DFT results

1. ordered Hf0.5Ti0.5S2 (space group Pc): PW91 (remark: doubtful: it includes the strain energy of another functional's geometry) formation enthalpy -1.34 eV/atom